Simulation summary

With r2SCAN+U, we obtain for tetragonal GeMnO<sub>4</sub> [I4<sub>1</sub>md] a mass per unit volume of 5.70 g/cm^3. With r2SCAN+rVV10, we obtain for rhombohedral CrO<sub>6</sub>TiV<sub>2</sub> [R3] a mass per unit volume of 4.98 g/cm^3, an energy above the convex hull of competing phases of -6 meV atom⁻¹ and a cohesive energy of 6.38 eV atom⁻¹. Calculations on orthorhombic potassium ferrite [Pbca] with r2SCAN+U yield a mass per unit volume of 3.37 g/cm^3 and an energy above the convex hull of competing phases of -57 meV atom⁻¹. Calculations on orthorhombic B<sub>2</sub>CrRe<sub>3</sub> [Fmm2] with r2SCAN meta-GGA yield a mass per unit volume of 15.85 g/cm^3, an energy above the convex hull of competing phases of 41 meV atom⁻¹, a cohesive energy of 6.67 eV atom⁻¹ and a total DOS at the Fermi energy of 0.50 per eV per atom. With GGA-PBE, we obtain for NiFeP2S2 [P21] a mass per unit volume of 4.92 g/cm^3, an energy above the convex hull of competing phases of -22 meV atom⁻¹ and a cohesive energy of 4.28 eV atom⁻¹. Calculations on monoclinic CrH<sub>2</sub>Ni<sub>2</sub> [C2/m] with r2SCAN meta-GGA yield a mass per unit volume of 7.26 g/cm^3, an energy above the convex hull of competing phases of 58 meV atom⁻¹, a cohesive energy of 3.45 eV atom⁻¹ and a total DOS at the Fermi energy of 0.41 per eV per atom. Calculations on TlIrTe2 [P-3m1] with r2SCAN+rVV10 yield a mass per unit volume of 9.93 g/cm^3, an energy above the convex hull of competing phases of 32 meV atom⁻¹, a cohesive energy of 4.02 eV atom⁻¹ and a total DOS at the Fermi energy of 0.22 per eV per atom. Calculations on PtTl [P6/mmm] with r2SCAN+rVV10 yield a mass per unit volume of 15.42 g/cm^3, a cohesive energy of 4.39 eV atom⁻¹ and a total DOS at the Fermi energy of 0.26 per eV per atom. Calculations on LaCdAs2 [P21/m] with r2SCAN+rVV10 yield a mass per unit volume of 6.96 g/cm^3, an energy above the convex hull of competing phases of 114 meV atom⁻¹, a cohesive energy of 3.82 eV atom⁻¹ and a total DOS at the Fermi energy of 0.41 per eV per atom. With r2SCAN+rVV10, we obtain for trigonal BiOSe<sub>2</sub>Y [P-3m1] a mass per unit volume of 6.79 g/cm^3, an energy above the convex hull of competing phases of 46 meV atom⁻¹ and a cohesive energy of 4.94 eV atom⁻¹. Calculations on tetragonal Ir<sub>2</sub>Si<sub>2</sub>Sr [I4/mmm] with r2SCAN meta-GGA yield a mass per unit volume of 9.84 g/cm^3, an energy above the convex hull of competing phases of -124 meV atom⁻¹, a cohesive energy of 6.03 eV atom⁻¹ and a total DOS at the Fermi energy of 0.24 per eV per atom. Calculations on orthorhombic stannous pyrophosphate [Fdd2] with r2SCAN meta-GGA yield a mass per unit volume of 3.53 g/cm^3, an energy above the convex hull of competing phases of 21 meV atom⁻¹ and a cohesive energy of 5.06 eV atom⁻¹. When Sn2P2O7 (amorphous) is measured, the density is 4.009 g/cm³ (289.6 K, amorphous powder). Calculations on tetragonal Li<sub>3</sub>Ni<sub>2</sub>Sb<sub>2</sub> [I-42d] with r2SCAN meta-GGA yield a mass per unit volume of 5.94 g/cm^3, an energy above the convex hull of competing phases of 51 meV atom⁻¹, a cohesive energy of 3.18 eV atom⁻¹ and a total DOS at the Fermi energy of 0.48 per eV per atom. Calculations on CoMnCrO4 [Imma] with r2SCAN+U yield a mass per unit volume of 5.16 g/cm^3 and an energy above the convex hull of competing phases of 18 meV atom⁻¹. With r2SCAN+rVV10, we obtain for tetragonal BrGaMgSe<sub>2</sub> [I-42d] a mass per unit volume of 4.17 g/cm^3, an energy above the convex hull of competing phases of 46 meV atom⁻¹ and a cohesive energy of 3.46 eV atom⁻¹. With GGA-PBE, we obtain for rhombohedral F<sub>6</sub>MnPd [R-3] a mass per unit volume of 4.26 g/cm^3, an energy above the convex hull of competing phases of -37 meV atom⁻¹ and a cohesive energy of 3.71 eV atom⁻¹. Calculations on monoclinic CuF<sub>14</sub>Ti<sub>2</sub>Zn<sub>2</sub> [P2<sub>1</sub>] with r2SCAN+U yield a mass per unit volume of 3.88 g/cm^3. With r2SCAN meta-GGA, we obtain for cubic GaSiV<sub>6</sub> [Pm-3] a mass per unit volume of 6.39 g/cm^3, a cohesive energy of 4.81 eV atom⁻¹ and a total DOS at the Fermi energy of 1.01 per eV per atom. With r2SCAN+rVV10, we obtain for hexagonal WC [P-6m2] a mass per unit volume of 15.69 g/cm^3, an energy above the convex hull of competing phases of -190 meV atom⁻¹, a cohesive energy of 8.26 eV atom⁻¹ and a total DOS at the Fermi energy of 0.14 per eV per atom. When it is measured, the density is 15.6 g/cm³ (ceramic, hot-pressed) and the cohesive energy is 8.31 eV per atom (hexagonal, atomization energy from thermochemical data at 298 K). Calculations on Cu2ZnSnS4 [Pm] with r2SCAN meta-GGA yield a mass per unit volume of 4.72 g/cm^3, an energy above the convex hull of competing phases of 88 meV atom⁻¹ and a cohesive energy of 3.53 eV atom⁻¹. In the lab, Cu2ZnSnS4 (tetragonal) shows a density of 4.49 g/cm³ (directly measured). Calculations on tetragonal LiNb<sub>3</sub>O<sub>10</sub>Sr<sub>2</sub> [I-4m2] with r2SCAN meta-GGA yield a mass per unit volume of 4.82 g/cm^3, an energy above the convex hull of competing phases of 38 meV atom⁻¹ and a cohesive energy of 6.35 eV atom⁻¹. With GGA-PBE, we obtain for ZrTaSe3 [P6322] a mass per unit volume of 7.58 g/cm^3, an energy above the convex hull of competing phases of 8 meV atom⁻¹, a cohesive energy of 5.51 eV atom⁻¹ and a total DOS at the Fermi energy of 0.17 per eV per atom. Calculations on orthorhombic CoCs<sub>2</sub>S<sub>2</sub> [Ibam] with GGA-PBE yield a mass per unit volume of 4.01 g/cm^3, an energy above the convex hull of competing phases of 50 meV atom⁻¹ and a cohesive energy of 3.30 eV atom⁻¹. Calculations on hexagonal Sn<sub>3</sub>Ti<sub>5</sub> [P6<sub>3</sub>/mcm] with r2SCAN meta-GGA yield a mass per unit volume of 6.51 g/cm^3, an energy above the convex hull of competing phases of -6 meV atom⁻¹, a cohesive energy of 4.54 eV atom⁻¹ and a total DOS at the Fermi energy of 0.67 per eV per atom.